Simulation summary

Task: estimate the r2SCAN + harmonic transition-state theory result for V_O near the interface of Al₂O₃ with cation-terminated In₀.₅Ga₀.₅As(001) (0.0 Å into the amorphous Al2O3 from interface 2, the lower cation-terminated (001) face of In0.5Ga0.5As against Al2O3, total charge +1, reaction: H in the O vacancy → the vacancy + H on a nearby anion) (remark: one path at one site in one model; the products have a lower arrangement; only H's modes are counted; no tunnelling; not checked against measurements).
Answer: kinetic isotope effect on the reverse rate, hydrogen over deuterium (at 125 °C) 5.0 and kinetic isotope effect on the reverse rate, hydrogen over deuterium (at 400 °C) 2.7